Formula; Case; Theory; Remark; Result
fcc Ir(111) / D513 Ni2Al3(11-20) junction; bottom-up sequence, lattice matching 11:2 (surface cells), largest strain 2.6%, in-plane rotation of close-packed rows 2° per successive crystal; LAK + Landauer transport; "the same calculation in r2SCAN missed its lab check on sharp joins of pure metals; an idealized interface"; "specific resistance 1.55 fΩ m²; mean electron reflection probability (incident from the lower Ir) 80.7 %; mean electron reflection probability (incident from the upper Ni2Al3) 32.3 %; Landauer conductance per area 0.3644 ×10¹⁵ S/m²"
the a fault with a vector of about [0 -0.15 0.33], which began as the W-rich antiphase boundary on (0 0 1) with displacement vector 1/3[0 0 1] in C11b WSi2; -; LAK + Landauer transport; "the same calculation in r2SCAN missed its lab check on pure metals' clean boundaries; it slid to another displacement vector as it relaxed; sensitive to the cell, as the crystal has few channels"; "specific resistance 7.58 fΩ m²; mean electron reflection probability 49.0 %; Landauer conductance per area 0.06463 ×10¹⁵ S/m²"
the (201)[010] symmetric tilt grain boundary in θ-CuAl2; -; PBEsol + Landauer transport; "the same calculation in r2SCAN missed its lab check on pure metals' clean boundaries; may include another fault beside the boundary"; "specific resistance 0.832 fΩ m²; mean electron reflection probability 45.0 %; Landauer conductance per area 0.5410 ×10¹⁵ S/m²"
a fault with a vector of about [0.43 -0.36 0.5], which began as the Al-rich antiphase boundary on (2 1 0) with displacement vector 1/2[1 -1 1] in CsCl-type IrAl; -; PBEsol + SOC + Landauer transport; "the same calculation in r2SCAN missed its lab check on pure metals' clean boundaries; it slid to another displacement vector as it relaxed"; "specific resistance 5.61 fΩ m²; mean electron reflection probability 63.6 %; Landauer conductance per area 0.1133 ×10¹⁵ S/m²"